First-principles data

Formula, Case, Functional, Remark, Thermodynamically stable charge state for all Fermi levels in the Si0.5Ge0.5 gap [e]
"O_i near the SiO2/Si0.5Ge0.5(001) interface, Si0.5Ge0.5 strained to Si", "2.4 Å into the amorphous SiO2 from interface 1, bonded to 2 Si at charge 0, bonded to 2 Si at charge -2", r²SCAN, one site in one model; shallow levels aren't counted; includes a wider rearrangement of the stack; its depth differs with its charge, -2